Calculated properties

crystal & space group & system & functional & total magnetic moment per atom [Bohr magnetons per atom] \\
\hline
rhombohedral CoNi₂Cu₂ & R3m & (0001) biaxial strain, ε = -0.75% & DFT (PBEsol) & 0.4 \\